First-principles data

With r²SCAN, we obtain for Ge6Ru7Sc4 [Im-3m, no. 229] a magnetization M of 0.0 Bohr magnetons per atom.